DFT results

crystal, method, remark, VBO (bottom layer relative to the top layer) [eV]
PtSTe/ZrS2 heterobilayer, r²SCAN+rVV10 with HSE06 band edges, "unreliable, as it has next to no gap; this method failed a lab check: barrier for holes", -1.725
GeI2/MoTe2 heterobilayer, r²SCAN+rVV10 with HSE06 band edges, this method failed a lab check: barrier for holes, 1.197
W0.5Mo0.5Te2/PtSTe heterobilayer, r²SCAN+rVV10 with HSE06 band edges, this method failed a lab check: barrier for holes, 0.001
WSSe/HfS2 heterobilayer, r²SCAN+rVV10 with HSE06 band edges, this method failed a lab check: barrier for holes, -1.624
arsenene/MoS2 heterobilayer, r²SCAN+rVV10 with HSE06 band edges, this method failed a lab check: barrier for holes, -0.522
In2Se3-tet/WTe2 heterobilayer, r²SCAN+rVV10 with HSE06 band edges, this method failed a lab check: barrier for holes, 0.710
GaS on Mo0.25W0.75Se2, r²SCAN+rVV10 with HSE06 band edges, this method failed a lab check: barrier for holes, 1.471
ZrSe2 on HfS2, r²SCAN+rVV10 with HSE06 band edges, this method failed a lab check: barrier for holes, -0.873